First-principles data

AlVO4-type AlPO4 by the RPA on two polymorphs => RPA correction to ΔE relative to the starting polymorph 0.0 meV atom⁻¹, ΔE_RPA relative to the initial structure 0.0 meV atom⁻¹